Calculated properties

- rubidium magnesium phosphate (space group Pnma), non-spin-polarized: DFT-r2SCAN ΔHf -2.71 eV atom⁻¹
- ZrTi3O8 (space group Pca21): DFT-r2SCAN compression modulus 209 GPa
- CsMg2Rh8Ge2As3 (space group P4/mmm): DFT-r2SCAN net magnetization 0.00 μ_B/atom
- NaCo4As12 (space group Im-3): DFT-r2SCAN calculated band gap 0.00 eV
- BaSrF4 (space group P4/mmm), (100) face: DFT-r2SCAN specific surface energy 0.48 J m-2
- LiNbO3-type zinc metagermanate, (11-20) face: DFT-r2SCAN specific surface energy 1.31 J m-2
- Ca2Ti3Ge4 (space group P21/c): DFT-r2SCAN FM stabilisation energy against the most favourable competing order 10 meV per magnetic atom
- Sc3C2 (space group C2/m), (10-1) face: DFT-r2SCAN WF 3.08 eV
- Ti3MoTe3O2F16 (space group P1): DFT-r2SCAN high-frequency dielectric constant ε∞ (r2SCAN) 3.44
- SiBCP (space group P3m1): DFT-r2SCAN ΔHf -0.26 eV atom⁻¹
- Ca2GaAl3O8 (space group Pm): an estimate of Ce³⁺'s light (r2SCAN+U ΔSCF and a learned potential's force constants) estimated ΔE_Stokes(Ce³⁺) 0.23 eV, est. emission FWHM per band (Ce³⁺ doublet, 300 K) 208 meV
- K5SbTe (space group P63/mmc), (0001) face: r2SCAN+rVV10 depth of the valence band maximum below the vacuum level in semilocal DFT 2.33 eV, electron affinity χ from a semilocal functional 1.40 eV
- BaSr2Fe2O6 (space group I4/mmm): r2SCAN+U maximum magnetic moment on an individual atom 3.70 μB, magnetic polarization J 0.00 T, FM stabilisation energy against the most favourable competing order -190 meV per magnetic atom
- HgCd2O2(OH)Cl (space group C2/m): r2SCAN+rVV10 V/N 15.4 Å³ per atom
- SrMn4S5 (space group R-3m): r2SCAN+rVV10, without spin-orbit coupling, averaged at 300 K, over all directions average hole effective mass 0.69 m0
- Al23Ge6MoO48 (space group Pm): DFT-HSE06 calculated band gap 3.20 eV
- MnAl2B (space group Pmmm): DFT-r2SCAN ΔHf -0.20 eV atom⁻¹
- Gd2YMg2Si3O11N (space group I-4): DFT-r2SCAN D_calc 5.39 g cm⁻³, formation energy with respect to competing phases 21 meV atom⁻¹, atomisation energy per atom 6.49 eV atom⁻¹
- U3Hf5C8 (space group C2/m): DFT-PBEsol compression modulus 220 GPa
- Ho3Pd2Ge3 (space group Cmcm): DFT-r2SCAN compression modulus 103 GPa
- nickel stannate (space group R3c), ion: O, by: vacancy, directions: 3: r2SCAN+U (on a learned potential's structures, which DFT didn't relax again where its forces were small, with any size correction from that potential's own relaxations) migration barrier Em for 3D O diffusion by the vacancy mechanism 1.03 eV
- Ag2TaNbO6 (space group C2/m): DFT-r2SCAN net magnetization 0.00 μ_B/atom
- RhPdIn2 (space group Fm-3m): r2SCAN+rVV10 V/N 16.7 Å³ per atom
- LiGaAl2O2N2 (space group P21): DFT-HSE06 V/N 10.5 Å³ per atom
- Sr2CrWO6 double perovskite (space group I4/m), neutral point defect V_O, O-rich growth conditions: DFT-r2SCAN E_f 5.76 eV
- K3Ba70(BO3)24P23 (space group C2/m): DFT-r2SCAN D_calc 4.54 g cm⁻³, formation energy with respect to competing phases 18 meV atom⁻¹, atomisation energy per atom 5.47 eV atom⁻¹
- Mg2Ti3Pd17Au6 (space group P-1), (001) face: RPBE (remark: on (001), next to Pd) dissociative adsorption barrier of gas-phase H2O (RPBE) 1.52 eV, ETS for H2O dissociation in RPBE 1.52 eV
- Co2CrN3 (space group Imm2): DFT-r2SCAN ΔHf -0.17 eV atom⁻¹
- Mn2Fe2Rh5Hg3 (space group P4/mmm): DFT-r2SCAN ΔHf -0.14 eV atom⁻¹
- Zn5Sb4O15 (space group P3c1): DFT-r2SCAN ΔHf -1.56 eV atom⁻¹
- NiRuSi2 (space group P21): DFT-r2SCAN G 106 GPa, Young's modulus of elasticity 277 GPa
- Sc2Co2Sn (space group P4/mbm): DFT-r2SCAN (remark: the magnetic order is undecided) net magnetization 0.00 μ_B/atom